DFT results

PET-MAD-S 1.6 (machine-learned potential) gives Pb substituting for Sn (Pb(Sn)) (6-fold site) in SrRuSn3 in #107 (1-in-15 replacement) a substitution energy of 0.39 eV. r2SCAN+rVV10 gives Lu substituting for Y (12-fold site) in Y8Te in P-62m (1 in 24) a substitution energy of 0.13 eV. vdW-DF3-opt1 predicts that Ru substituting for Al (site 1 of 3) in TiAl2 in Cmmm (1 in 24) (remark: doubtful: it includes the strain energy of another functional's geometry) has a substitution energy of -0.16 eV. MACE-MPA-0 (machine-learned potential) predicts that Hf substituting for Sc in ScRhPt2 in P4/mmm (1 in 8) has a substitution energy of -0.54 eV. rVV10 predicts that In substituting for Mo in MoO3-II in P21/m (1 in 8) has a substitution energy of 7.67 eV. WC gives S substituting for Se (S(Se)) (site 1 of 4) in MgCd3Se2Te2 in #156 (1-in-12 replacement) (remark: doubtful: it includes the strain energy of another functional's geometry) a substitution energy of -0.11 eV. r2SCAN+SOC predicts that Sn substituting for Zr (Sn(Zr)) in ZrSi2 in #15 (1-in-10 replacement) (remark: doubtful: it includes the strain energy of another functional's geometry) has a substitution energy of 5.26 eV. HSE06 gives W substituting for Cu (W(Cu)) in CuBC4N4 in #215 (1-in-4 replacement) (remark: doubtful: it includes the strain energy of another functional's geometry) a substitution energy of 3.92 eV. rev-vdW-DF2 predicts that Cl substituting for Te (Cl(Te)) (next to 3 Sn) in HfSnSe2Te2 in #156 (1-in-8 replacement) has a substitution energy of -1.61 eV. PET-OMat-S (machine-learned potential) gives Ta substituting for Zr (Ta(Zr)) (site 1 of 4) in HfZr4MoN6 in #156 (1-in-16 replacement) a substitution energy of 1.21 eV. HSE06 predicts that Ag substituting for Pd (Ag(Pd)) (site 2 of 2) in D022 TaPd3 in #139 (1-in-27 replacement) has a substitution energy of 1.44 eV. vdW-DF3-opt1 predicts that Pb substituting for Nb (Pb(Nb)) in NbPt2 in #71 (1-in-9 replacement) (remark: doubtful: it includes the strain energy of another functional's geometry) has a substitution energy of 3.02 eV. PBEsol predicts that Cd substituting for Zn (site 3 of 3) in Ti2Zn5Sn in Pbam (1 in 20) has a substitution energy of 0.44 eV. PBEsol gives Ga substituting for Sn (Ga(Sn)) in La3Sn4Bi in #140 (1-in-16 replacement) a substitution energy of 0.04 eV. r2SCAN+rVV10 gives Au substituting for Si in β-MoSi2 in P6222 (1 in 18) (remark: doubtful) a substitution energy of 2.04 eV. MACE-MPA-0 (machine-learned potential) predicts that Sb substituting for S (Sb(S)) (next to 3 Re) in TaRe3S4Te4 in #160 (1-in-16 replacement) has a substitution energy of 1.65 eV. HSE06 gives P substituting for S (P(S)) (site 5 of 5) in Sr2B2S5 in #1 (1-in-20 replacement) a substitution energy of 2.77 eV. WC predicts that Ga substituting for Zn (Ga(Zn)) (9-fold site) in LaRh2Zn5 in #71 (1-in-20 replacement) (remark: doubtful: it includes the strain energy of another functional's geometry) has a substitution energy of -0.49 eV. r2SCAN predicts that Fe substituting for Zr (Fe(Zr)) in AlB2-type ZrB2 (1-in-8 replacement) has a substitution energy of 4.02 eV. PBEsol gives Pd substituting for Mo in wolframite-type MgMoO4 in P2/c (1 in 4) a substitution energy of 9.09 eV. r2SCAN+SOC predicts that Se substituting for Te (Se(Te)) (site 1 of 3) in Sc4STe5 in #2 (1-in-15 replacement) (remark: doubtful: it includes the strain energy of another functional's geometry) has a substitution energy of -0.75 eV. r2SCAN gives Zn substituting for In (site 1 of 6) in In6AlP6As in R3m (1 in 18) (remark: doubtful) a substitution energy of 0.71 eV. MACE-MPA-0 (machine-learned potential) predicts that In substituting for Zn (In(Zn)) in Ta2MoZn in #123 (1-in-8 replacement) has a substitution energy of 0.62 eV. r2SCAN gives Cu substituting for Pt (Cu(Pt)) in TaMoRu3Pt3 in #187 (1-in-9 replacement) a substitution energy of 0.95 eV.